Crystal; System; Functional; O–Si separation averaged over 2 neighbours of the defect's oxygen atom (64-site supercell, single-k-point sampling) [angstrom]; N–Si separation averaged over 2 neighbours of the defect's nitrogen atom (64-site supercell, single-k-point sampling) [angstrom]; Total spin magnetic moment [Bohr magnetons]
c-Si; O interstitial next to N at a substitutional site (Oᵢ–N(Si)), Cs geometry, charge q = +1; DFT (r2SCAN); 1.625; 1.946; 0